| crystal | space group | functional | remark | highest zone-center phonon frequency [cm⁻¹] |
|---|---|---|---|---|
| Cd5MgS4Se2 | Pmm2 | DFT-PBEsol | without LO-TO splitting | 333 |